First-principles data

Q: What does harmonic transition-state theory on r²SCAN+rVV10//rev-vdW-DF2 give for MoHO2I* + H* → MoO2I* + H2* on Mo(110) (remark: the same calculation in rev-vdW-DF2 missed its lab check on barriers; a bond is so stretched that an adsorbate may be little more than its pieces; only an estimate, as no saddle converged)?
A: The log10 of the reverse rate constant in s⁻¹ at 300 °C, per site at unit coverages is 10.0.

Q: What does r²SCAN+rVV10 give for a free-standing ZrO2 slab (parent phase: polar orthorhombic Pca21, orientation: (111), cation layers: 10) (polar axis c, with 1 × (F⁻ added on the positive face and O replaced by F on the negative face) per 46 Å² cell) (remark: not checked against measurements)?
A: The surface stress f along the 7.17 Å cell axis (f > 0 for tension) is 4.96 N/m, the surface stress τ transverse to the 7.17 Å unit-cell edge (τ > 0 tensile) is 3.07 N/m and the absolute off-diagonal component of the surface stress tensor, with one axis along the 7.17 Å cell edge is 0.22 N/m.

Q: What does HSE06 ΔSCF on r²SCAN+rVV10 geometries give for a surface O atom (bonded to Hf, and to Mo of the adsorbate; 2.2 Å below the adsorbate-free surface's top heavy atom) beside reacted MoO2Cl2 (split into ClMoO2 (on Hf and O) and Cl (on Hf)) on amorphous HfO2 bearing 6.7 fluorine atoms per square nanometer (coverage 0.84 per nm²) (remark: its lab check passed, but had no case like this; one small patch, and a learned potential made the glass; the surface is metastable, as it has a lower form; other products may be lower)?
A: The O 1s core ionization energy (relative to the vacuum level of the surface with no adsorbate, calibrated using one experimental peak) is 537.22 eV and the O 1s core-level shift with respect to the substrate line is 1.60 eV.

Task: estimate the detailed balance with unit sticking on r²SCAN+rVV10//rev-vdW-DF2 result for Si2H6 on Ni-terminated δ-Ni2Si(100), axes b < a < c (remark: the same calculation in rev-vdW-DF2 missed its lab check on binding energies).
Answer: log₁₀ of the desorption rate coefficient in s⁻¹ at 200 °C -19.0, log₁₀ of the desorption rate coefficient in s⁻¹ at 300 °C -12.5 and log₁₀ of the desorption rate coefficient in s⁻¹ at 400 °C -8.0

Task: estimate the ωB97M-V//ωB97X-D3(BJ) result for the electron-induced ion-pair dissociation of gaseous Mo(C4H6)(CO)4 into CO⁺ and Mo(C4H6)(CO)3⁻ (ligand: butadiene) (remark: not checked against measurements).
Answer: thermodynamic threshold energy at 0 K 13.88 eV

Task: estimate the DFT-PBEsol result for the Cu surface vacancy at the fcc Cu (331) surface (in a larger cell of 180 sites, ideal cut) (remark: not checked against measurements).
Answer: bulk-referenced formation energy 0.36 eV

Task: estimate the DFT-r2SCAN result for an O atom (bonded to 4 In; 3.02 Å from the defect) at an O vacancy (charge 0; the missing O was bonded to 3 In; nearest metals In at 1.7 Å, In at 2.0 Å, In at 2.1 Å, In at 3.7 Å and In at 3.7 Å) in amorphous In-Ga oxide (In:Ga = 3:1) (remark: such values missed their lab check; a learned potential made the glass; the structure isn't a minimum in HSE06; it may ionize in a larger cell; the sign means little, as η is near 1).
Answer: ¹⁷O quadrupolar coupling constant C_Q 2.08 MHz and ηQ 0.94

Q: What does DFT-PBEsol give for MgRuSn4 (I4/mcm, tetragonal) (r2SCAN structure)?
A: The average Fermi velocity is 5.27 ×10⁵ m/s.